Simulation summary

(11-20) CdZnO$_2$ surface [P3m1], 16.8 Å thin film
functional: SevenNet-0 (machine-learned potential)
surface energy: 0.53 J/m²

(11-20) In$_2$NP surface [P3m1], 9.7 Å thin film
functional: PBE
surface energy: 0.35 J/m²

SrCl$_2$ (strontium chloride) [Pnnm], (010) surface, 16.6 Å thin film
functional: PBE
remark: doubtful: it includes the strain energy of another functional's geometry
surface energy: 0.24 J/m²

TiNbGe4 [F222], (110) surface, 6.5 Å film
functional: PET-OMAD-S (machine-learned potential)
surface energy: 1.60 J/m²

SnSSe [Imma], (110) surface, 5.3 Å film
functional: LDA
remark: doubtful: it includes the strain energy of another functional's geometry
surface energy: 0.51 J/m²

PtAu5 [C2/m], (100) surface, 7.1 Å film
functional: PBE
surface energy: 0.80 J/m²

(11-20) AlB2-type tantalum diboride surface [P6/mmm], 4.6 Å thin film
functional: PET-OMat-S (machine-learned potential)
surface energy: 2.71 J/m²

(11-20) MgBi surface [P-6m2], 3.6 Å thin film
functional: PBEsol
surface energy: 0.36 J/m²